Computed values

Q: What does LAK give for GaAl₃N₃As (P3m1) (-2.4% biaxial strain in (0001), no Poisson relaxation)?
A: The computed E_gap is 0.00 eV.

Q: What does LAK give for Ga₄In₂PSb₅ (P3m1) (+1.2% (112̄0) biaxial strain)?
A: The computed E_gap is 0.00 eV.

Q: What does DFT-LDA give for ZrIrAuAl (F4̄3m)?
A: The computed E_gap is 0.00 eV.

Task: estimate the GW (G₀W₀@HSE06) result for SO₃ (P2₁/c) (+1% (010) biaxial strain).
Answer: computed E_gap 9.71 eV